Formula  Space group  Theory  Result
NpCoRbS3  P2_1/m, monoclinic  r2SCAN+rVV10  mean energy of the filled neptunium 5f states measured from the valence band edge -1.01 eV; 3p-projected electron count per S site in the occupied bands 4.7; mean energy of the filled sulfur 3p states measured from the valence band edge -3.35 eV
Cd5Zr2Li  I4/mmm, tetragonal  r2SCAN meta-GGA  calculated band gap 0.00 eV